When InMg2NaSe4 [I-42m, No. 121] is calculated with vdW-DF3-opt2, the E_f is -1.02 eV atom⁻¹.
We ran DFT-HSE06 on TiTa2B6 [P6/mmm, No. 191] (remark: doubtful: it includes the strain energy of another functional's geometry) and found that its E_f is -0.90 eV atom⁻¹.
We ran HSE06+D3(BJ) on MoSTe [R3m] (+1% biaxial strain in the (0001) plane) and found that its calculated minimum direct band gap is 1.757 eV.
When In3NaP2Se2 [P-4m2, No. 115] is calculated with DFT-r2SCAN, the density is 4.334 g/cc, the avg. NN distance rNN is 2.606 angstrom, the lattice constant a is 4.189 angstrom, the c-axis length is 12.83 angstrom and the average distance from the Na site to its 4 nearest neighbors is 2.842 angstrom.
When Sb4AlN5 [I-4m2, No. 119] is calculated with DFT-r2SCAN, the density of states within about 0.2 eV of the Fermi energy is 0.359 states/eV per atom.
When Hg2Mg3S4Se [R3m] is calculated with PET-OMat-S (machine-learned potential), the bulk modulus B is 51 GPa.
We ran DFT-HSE06 on LaZn2Ca [Fm-3m, No. 225] and found that its E_f is -0.31 eV atom⁻¹.
When SnMoW6 [Pm-3, No. 200] is calculated with DFT-HSE06, the density of states within about 0.2 eV of the Fermi energy is 0.381 states/eV per atom, the G_Hill is 115.6 GPa, the aggregate Young's modulus Y (VRH) is 306.1 GPa, the C11 is 582.7 GPa, the C12 is 141.9 GPa and the C44 is 72.80 GPa.